Computed values

[r2SCAN meta-GGA] Al1 Ni1 [Pm-3m, No. 221], under equibiaxial tensile strain in the (110) plane, relaxed along the normal: minimum acoustic tensor eigenvalue ρv² under 10% biaxial strain = -0.6 GPa
[r2SCAN meta-GGA] SiC [P63mc], 4H polytype, in shear on (10-10) along [-12-10], other stresses relaxed: minimum eigenvalue of the acoustic tensor at 24.5% shear strain = 44.9 GPa
[r2SCAN meta-GGA] Cu [Fm-3m], under a constant hydrostatic pressure of 4 GPa, in tension along [100], other stresses relaxed, stress and strain counted from the hydrostatic state: ρv² of the slowest elastic wave at 7.5% elongation = 4.3 GPa
[r2SCAN meta-GGA] Al1 Ru1 [Pm-3m, No. 221], compressed along the [110] axis, cell otherwise free to relax (remark: run without spin, though a magnetic state lies lower at the highest stress): effective elastic modulus of the slowest sound wave at a compressive strain of 8% = 80.8 GPa, effective elastic modulus of the slowest sound wave at a compressive strain of 10% = 62.2 GPa
[r2SCAN meta-GGA] Al1 N1 [P63mc, No. 186], hexagonal wurtzite, tensile loading parallel to [10-11], cell otherwise free to deform: ρv² of the slowest elastic wave at 17.5% elongation = 42.2 GPa
[r2SCAN meta-GGA] As1 Ga1 [F-43m, No. 216], under [211] uniaxial tensile stress: ρv² of the slowest elastic wave at 15% elongation = 14.5 GPa
[r2SCAN meta-GGA] N1 Ti1 [Fm-3m, No. 225], under (110)[1-10] shear, all other stress components relaxed (remark: past the first instability in r2SCAN): minimum eigenvalue of the acoustic tensor at 14% shear strain = 89.4 GPa, minimum eigenvalue of the acoustic tensor at 17.5% shear strain = 38.8 GPa
[r2SCAN meta-GGA] Ga1 N1 [P63mc, No. 186], hexagonal wurtzite, uniaxial [2-1-10] tension superimposed on a constant hydrostatic tensile preload of 2 GPa, other stresses relaxed, stress and strain zeroed after preloading: ρv² of the slowest elastic wave at 22.5% elongation = 19.2 GPa
[r2SCAN meta-GGA] N1 Ta1 [P-6m2, No. 187], WC-type, [0001] tension under a constant hydrostatic pressure of 8 GPa, other stress components relaxed, stress and strain relative to the hydrostatic state (remark: past the first instability in r2SCAN): ρv² of the slowest elastic wave at 17.5% elongation = 52.0 GPa, ρv² of the slowest elastic wave at 27.5% elongation = -42.5 GPa
[r2SCAN meta-GGA] MoSi2 [I4/mmm], C11b structure, in shear on (001) along [100], other stresses relaxed: minimum eigenvalue of the acoustic tensor at 21% shear strain = 79.1 GPa
[r2SCAN meta-GGA] Si2 Ti1 [Fddd, No. 70], C54 cell with b < a < c, fully relaxed shear deformation in the (011)[0-11] slip system: minimum eigenvalue of the acoustic tensor at 21% shear strain = 4.5 GPa
[r2SCAN meta-GGA] Hf1 O2 [P21/c, No. 14], baddeleyite cell with a < b < c and β = 100°, uniaxially strained normal to the (100) plane at fixed in-plane lattice parameters: ρv² of the slowest elastic wave at 6% elongation = 59.8 GPa, ρv² of the slowest elastic wave at 9% elongation = 46.6 GPa
[r2SCAN meta-GGA] LiNbO3 [R3c], LiNbO3-type structure, in tension along [10-11], other stresses relaxed (remark: past the first instability in r2SCAN): ρv² of the slowest elastic wave at 9.4% elongation = -7.9 GPa
[r2SCAN meta-GGA] Al [Fm-3m, No. 225], under (001)[110] shear, all other stress components relaxed (remark: past the first instability in r2SCAN): minimum eigenvalue of the acoustic tensor at 21% shear strain = 0.8 GPa
[r2SCAN meta-GGA] Ru [P63/mmc, No. 194], under [10-10] uniaxial tensile stress: ρv² of the slowest elastic wave at 12.5% elongation = 56.6 GPa
[r2SCAN meta-GGA] Pt [Fm-3m, No. 225], under [110] uniaxial tensile stress (remark: a lower, probably false magnetic state was set aside): ρv² of the slowest elastic wave at 2.5% elongation = 7.9 GPa
[r2SCAN meta-GGA] MgO [Fm-3m], in shear on (111) along [1-10], other stresses relaxed: minimum eigenvalue of the acoustic tensor at 14% shear strain = 52.6 GPa
[r2SCAN meta-GGA] N4 Si3 [P63/m, No. 176], β-Si3N4-type phase, compressive loading in the [10-10] direction, remaining stresses relaxed to zero: effective elastic modulus of the slowest sound wave at a compressive strain of 12% = 33.8 GPa
[r2SCAN meta-GGA] Si2 W1 [I4/mmm, No. 139], C11b-type, [110] compression, transverse and shear stresses relaxed: effective elastic modulus of the slowest sound wave at a compressive strain of 10% = 142.4 GPa, effective elastic modulus of the slowest sound wave at a compressive strain of 14% = 112.5 GPa
[r2SCAN meta-GGA] C [Fd-3m, No. 227], under (001)[100] shear, all other stress components relaxed: minimum eigenvalue of the acoustic tensor at 21% shear strain = 288.2 GPa, minimum eigenvalue of the acoustic tensor at 28% shear strain = 13.6 GPa
[r2SCAN meta-GGA] Al2O3 [R-3c], corundum-type structure, in tension along [2-1-10], other stresses relaxed (remark: past the first instability in r2SCAN): ρv² of the slowest elastic wave at 15% elongation = -68.5 GPa
[r2SCAN meta-GGA] In1 P1 [F-43m, No. 216], compressed along the [110] axis, cell otherwise free to relax (remark: past the first instability in r2SCAN): effective elastic modulus of the slowest sound wave at a compressive strain of 14% = -2.4 GPa, effective elastic modulus of the slowest sound wave at a compressive strain of 16% = -6.8 GPa, effective elastic modulus of the slowest sound wave at a compressive strain of 18% = -10.9 GPa
[r2SCAN meta-GGA] Co1 Si2 [Fm-3m, No. 225], fluorite-type structure, in uniaxial strain normal to (111), lateral lattice held (remark: past the first instability in r2SCAN): ρv² of the slowest elastic wave at 27% elongation = 34.2 GPa, ρv² of the slowest elastic wave at 30% elongation = 25.6 GPa
[r2SCAN meta-GGA] Nb [Im-3m, No. 229], under (110)[1-11] shear, all other stress components relaxed (remark: the structure may change to another form before the highest stress): minimum eigenvalue of the acoustic tensor at 21% shear strain = 5.1 GPa